First-principles data

Compound & Space group & Theory & Remark & Double-layer capacitance (RPBE) [μF/cm²] & Potential of zero charge (RPBE) [V] \\
\hline
BiIn$_3$Te$_2$ & I4/mmm, No. 139 & RPBE & on (110) & 14.4 & -0.54 \\